Computed values

Task: estimate the SevenNet-l3i5 (machine-learned potential) result for triclinic Zn2In2GaGe in P1, no. 1 (remark: doubtful: it relaxed to a cell whose proportions differ from the given one's by over 8%).
Answer: alloy formation enthalpy from the C2/m parent compounds ZnInGa and ZnInGe -0.800 meV/atom

Q: What does DFT-HSE06 give for Zn4In4GaGe3 in P1 (remark: doubtful: the reference from which the result counts may be unsound)?
A: The alloy formation enthalpy from the C2/m parent compounds ZnInGa and ZnInGe is -1.663 meV/atom.